{"formula": "AlSe", "sg": "P6₃mc", "xc": "DD-RSH-CAM", "computed largest energy gap near the Fermi level [eV]": 2.261, "computed highest occupied to lowest unoccupied eigenvalue gap [eV]": 2.261}
{"formula": "TiHfSc₄O₁₀", "sg": "Amm2", "xc": "DFT (PBEsol)", "E_form [eV atom⁻¹]": -3.57}
{"formula": "Mn₂WSi", "sg": "Fm3̄m", "xc": "DFT (PBEsol)", "electronic density of states near the Fermi level (within about 0.4 eV) [states/eV per atom]": 0.474}
{"formula": "VMgO₂", "sg": "I4₁/amd", "xc": "AM05", "largest atomic spin magnetic moment [μ_B]": 2.235}
{"formula": "Al2PSb", "sg": "I-42d", "xc": "DFT (PBEsol)", "E_form [eV atom⁻¹]": -0.32}
{"formula": "(101)-oriented Au₃TiMg₂ surface", "sg": "P4/mmm", "case": "thickness t = 12.1 Å", "xc": "HSE06 hybrid DFT", "remark": "doubtful: it includes the strain energy of another functional's geometry", "surface energy γ [J/m2]": 1.27}
{"formula": "SnZn₃Si₂O₉", "sg": "C2", "xc": "SevenNet-0+D3(BJ) (machine-learned potential)", "E_form [eV atom⁻¹]": -1.94}
{"formula": "ScIn2Ga2N5", "sg": "R3m", "case": "neutral O interstitial, 30-atom cell, from the pure elements", "xc": "HSE06 hybrid DFT", "remark": "doubtful: it includes the strain energy of another functional's geometry", "E_f [eV]": 0.34}